DFT results

Within DFT (PBEsol), ordered In0.75Ga0.25P0.5As0.5 in Amm2 is found to have an average volume per atom of 25.4 Å³/atom.